intermediate complex in the ligand exchange PtF6 + SiCl4 → PtClF5 + SiCl3F in the gas phase, triplet, whose only reacting bonds are the old Pt-F and the new Si-F
functional: ωB97X-D3(BJ)
r_Pt–F (bond cleaved in the reaction): 2.13 angstrom
Mayer bond order (MBO) of the Pt–F bond cleaved during the reaction: 0.23
r_Si–Cl (bond cleaved in the reaction): 3.46 angstrom
Mayer bond order (MBO) of the Si–Cl bond cleaved during the reaction: 0.06
distance between the Pt and Cl atoms that become bonded in the reaction: 6.55 angstrom
MBO of the Pt–Cl bond that forms in the reaction: 0.00